Simulation summary

With DFT-r2SCAN, we obtain for MgRhGe (Pnma) an average volume per atom of 16 A^3/atom.